Simulation summary

r²SCAN predicts that rhombohedral Sr2Pt6BP (space group R-3m) has a Fermi-level density of states g(EF) in the presence of SOC of 0.31 per eV per atom.

r²SCAN predicts that orthorhombic Ca3AgAu3 (space group Imm2) has a modulus of rigidity of 19.1 GPa, a Young's modulus of elasticity of 51.1 GPa, a negative ratio of transverse to axial strain of 0.34, a crystal density of 7.89 g/cc, a bulk modulus (K) of 50.7 GPa and a universal anisotropy of 0.83.

HSE predicts that FrGdW2O8 (space group C2/c) has a magnitude of the largest Gd magnetic moment within atomic spheres of 6.89 μ_B.

r²SCAN gives tetragonal BaCoIrGe2 (space group I-4m2) a volume of 20.6 Å³/atom.